PtPd3Ir4Th4 in Pmmm
functional: r2SCAN
calculated density: 15.12 g/cm^3
cohesive energy per atom: 6.81 eV/atom
N(E_F): 0.364 per eV per atom

Rh3Fe9Si4 in P-43m
functional: PBE
calculated density: 8.09 g/cm^3
energy relative to the most stable decomposition products: 32 meV/atom
cohesive energy per atom: 5.36 eV/atom
N(E_F): 0.31 per eV per atom

MnBe4N4Cl in I-4
functional: r²SCAN+rVV10
calculated density: 3.36 g/cm^3
cohesive energy per atom: 4.90 eV/atom

Al3CsS5 in P21
functional: PBE
calculated density: 2.69 g/cm^3
energy relative to the most stable decomposition products: 20 meV/atom
cohesive energy per atom: 4.10 eV/atom

La2AsI2 in P-3m1
functional: r²SCAN+D4
calculated density: 5.45 g/cm^3
energy relative to the most stable decomposition products: -37 meV/atom
N(E_F): 0.37 per eV per atom

Ti16Ge7C6 in P3m1
functional: r2SCAN
calculated density: 5.51 g/cm^3
energy relative to the most stable decomposition products: 143 meV/atom
cohesive energy per atom: 5.85 eV/atom
N(E_F): 0.54 per eV per atom

YZnSn in P63/mmc
functional: r2SCAN
calculated density: 6.53 g/cm^3
energy relative to the most stable decomposition products: -63 meV/atom
cohesive energy per atom: 3.64 eV/atom
N(E_F): 0.15 per eV per atom

MoCaBa2O6 in I4/m
functional: r2SCAN
calculated density: 5.70 g/cm^3
energy relative to the most stable decomposition products: -48 meV/atom
cohesive energy per atom: 5.83 eV/atom

Bi2PtK2 in P4/mbm
functional: r²SCAN+rVV10
calculated density: 7.49 g/cm^3
energy relative to the most stable decomposition products: 73 meV/atom
cohesive energy per atom: 2.96 eV/atom
N(E_F): 0.50 per eV per atom

Tl5Se2I in I4/mcm
functional: r²SCAN+rVV10
calculated density: 8.54 g/cm^3
energy relative to the most stable decomposition products: -10 meV/atom
cohesive energy per atom: 2.84 eV/atom

WNa2Cl6 in P21/c
functional: r²SCAN+rVV10
calculated density: 3.51 g/cm^3
energy relative to the most stable decomposition products: 10 meV/atom
cohesive energy per atom: 3.62 eV/atom

PbZnLi2 in Fm-3m
functional: r2SCAN
calculated density: 6.70 g/cm^3
energy relative to the most stable decomposition products: 75 meV/atom
cohesive energy per atom: 2.08 eV/atom
N(E_F): 0.29 per eV per atom

Nb3Ti in P4/mmm, NM calculation
functional: PBE
calculated density: 7.58 g/cm^3
cohesive energy per atom: 6.53 eV/atom
N(E_F): 1.80 per eV per atom

VLuB4 in Cmmm
functional: r2SCAN
calculated density: 7.78 g/cm^3
energy relative to the most stable decomposition products: -25 meV/atom
cohesive energy per atom: 6.42 eV/atom
N(E_F): 0.15 per eV per atom

RbLaTi2O6 in Amm2
functional: PBEsol
calculated density: 5.73 g/cm^3

Cm2Zr3O9 in P1
functional: r2SCAN
calculated density: 8.32 g/cm^3
energy relative to the most stable decomposition products: 50 meV/atom
cohesive energy per atom: 7.21 eV/atom